Simulation summary

| Formula | Space group | Method | N(E) within ~0.2 eV of E_F [states/eV per atom] | ⟨v_F⟩ [10⁵ m/s] |
|---|---|---|---|---|
| intermetallic AuAl | Cmmm, No. 65 | r²SCAN | 0.201 | 13.67 |